Ir4Pt (Immm) by r²SCAN → mean Bader atomic volume of iridium 14.3 Å3, mean Bader atomic volume of platinum 14.7 Å3
ZrAuZn (P-6m2) by r²SCAN → mean Bader atomic volume of zirconium 14.8 Å3, mean Bader atomic volume of gold 22.8 Å3, mean Bader atomic volume of zinc 15.4 Å3
beta-Ba3Y(BO3)3 by r²SCAN → mean Bader atomic volume of barium 23.6 Å3, mean Bader atomic volume of yttrium 12.4 Å3, mean Bader atomic volume of boron 1.6 Å3, mean Bader atomic volume of oxygen 15.8 Å3
Ni5CuGe3 (P63/mcm) by r²SCAN → mean Bader atomic volume of nickel 11.0 Å3, mean Bader atomic volume of copper 10.7 Å3, mean Bader atomic volume of germanium 13.2 Å3